Task: estimate the optB88-vdW//rev-vdW-DF2 result for the reaction CH2C(C)CHO* + O* → CH2C(C)CO* + OH* on Ru(10-15) (remark: not checked against measurements).
Answer: Δ_rE for separately adsorbed species 0.33 eV

Task: estimate the rev-vdW-DF2 result for *CH3N → *CH2N + *H on t-WSi2(112) (tetragonal phase, Si-terminated) (remark: not checked against measurements).
Answer: Δ_rE for separately adsorbed species 0.06 eV

Task: estimate the r2SCAN+rVV10 result for the reaction MoO2Cl* → MoO2* + Cl* (further dissociation; following MoO2Cl2 → MoO2Cl* + Cl*; the grafted Mo is bonded to three Cu of the surface) on adsorbate-free Cu(111) (0.88 nm² simulation cell) (remark: not checked against measurements).
Answer: energy change of the reaction 0.78 eV

Q: What does optB88-vdW//r2SCAN+rVV10 give for the reaction Ru(PhEt)(Et-chd·H)* + H2 → Ru(Et-chd·H)(H2)* + PhEt (with further changes of bonds) on methylated amorphous SiO2 (a model of SiOCH), with 2.8 Si-CH3 and 1.4 OH per nm², carrying the product of O-H* + Ru(PhEt)(Et-chd) → O-Ru(PhEt)(Et-chd·H)* (1.45 nm² cell) (remark: not checked against measurements; a structure isn't fully relaxed; one patch of a glass that a learned potential made; other bonds change too; the slab may have a lower form)?
A: The reaction energy before product desorption, relative to the separated reactants is -0.16 eV, the ΔE, separated reactants → separated products is 0.53 eV and the energy of desorption of the volatile product is 0.70 eV.

Task: estimate the rev-vdW-DF2 result for the elementary step cyclo[CH2CH2CH2CH2CH2CH2CH2CH2]* → cyclo[CH2CH2CH2CH2CH2CH2CH2CH]* + H* on the Rh(211) surface (remark: not checked against measurements).
Answer: Δ_rE for separately adsorbed species -0.19 eV

Q: What does RPBE//rev-vdW-DF2 give for the surface reaction MoCl4(ads) + Al(ads) → MoCl3(ads) + AlCl(ads) on Mo(111) (remark: this method puts whole depositions too far uphill)?
A: The Δ_rE for separately adsorbed species is -2.03 eV.

Q: What does r2SCAN+rVV10 give for the etch step (*Ge)SiCl3 → *GeCl + SiCl2(g) (SiCl2 leaving; once the site has reacted with 2 Cl2; Ge in place of two of the site's Si neighbours) on Si(100)-(2×1), with one Cl on each dimer atom (1.18 nm² cell) (remark: this method missed its lab check on desorption; includes the strain of a crowded layer)?
A: The energy of reaction with the products at infinite separation is 1.24 eV and the E_des(product) is 0.20 eV.

Task: estimate the rev-vdW-DF2//r2SCAN+rVV10 result for the reaction MoOF4 → MoOF3* + F* (with one of the surface's OH pulled off it and onto the Mo) on a-Al2O3 with an OH site density of 7.2 sites/nm² (1.11 nm² periodic slab model) (remark: not checked against measurements; one patch of a glass that a learned potential made; the slab has a lower form).
Answer: reaction energy before product desorption, relative to the separated reactants -1.89 eV

Task: estimate the HSE06-D3(BJ)//r2SCAN+rVV10 result for the reaction SiHCl2* → SiHCl* + Cl* (decomposition of an adsorbed fragment; the group's Cl moves to a surface Ge atom that is three or more bonds from its site, and its Si atom bonds to a surface Ge atom that is two bonds from its site) at the two atoms of one dimer (Ge-SiHCl2 and Ge-H) on otherwise clean Si(001)-2×1, with its top layer of Ge (2.36 nm² cell) (remark: not checked against measurements; a state with two lone dangling bonds may have a lower, spin-polarized form).
Answer: energy change of the reaction 0.32 eV

Q: What does rev-vdW-DF2 give for cleavage of hydrogen from surface-bound C2H6, with C2H5 and H both staying adsorbed, on Al3Ta(110) terminated by aluminum (remark: not checked against measurements)?
A: The Δ_rE for separately adsorbed species is 0.56 eV.

Q: What does rev-vdW-DF2//r2SCAN+rVV10 give for the etch step *IrCl2 + *Cl → IrCl3(g) (the Ir is an adatom, and takes Cl from the terrace) on Ir(111) with a terrace Cl density of 1.0 per nm² (in-plane supercell area: 1.02 nm2) (remark: not checked against measurements; other bonds change too; the initial surface has a lower form; the open-shell product is less sure)?
A: The energy of reaction with the products at infinite separation is 4.37 eV.

Q: What does RPBE//rev-vdW-DF2 give for the reaction TiCpCl2* → TiCl2* + (Cp)* on N/Ti-terminated TiN(100) (remark: this method puts whole depositions too far uphill)?
A: The Δ_rE for separately adsorbed species is 1.12 eV.

Task: estimate the rev-vdW-DF2//r2SCAN+rVV10 result for the reaction Zr(NMe2)4 → C8H23N4Zr* + H* (by C-H scission; Zr(NMe2)4 = tetrakis(dimethylamido)zirconium) at a full inhibitor layer of acetylacetone (enol) (bound by Hacac → C5H7O2* + ½ H2; 2.7 per nm²) on bare tungsten(110) (1.48 nm² periodic slab model) (remark: not checked against measurements; a product has no bond to the surface, and might desorb).
Answer: reaction energy before product desorption, relative to the separated reactants 0.49 eV

Task: estimate the RPBE//rev-vdW-DF2 result for the breakup of surface-bound SiHI into surface-bound SiI and H fragments on (021)-oriented, Si-terminated C49 TiSi2 (crystal axes chosen so that a < c < b) (remark: not checked against measurements).
Answer: Δ_rE for separately adsorbed species -0.46 eV

Task: estimate the RPBE//rev-vdW-DF2 result for Mo(NH3)Cl4* → Mo(NH2)Cl4* + H* on the Mo/N-terminated β-Mo2N(001) surface (remark: this method puts whole depositions too far uphill).
Answer: Δ_rE for separately adsorbed species -0.08 eV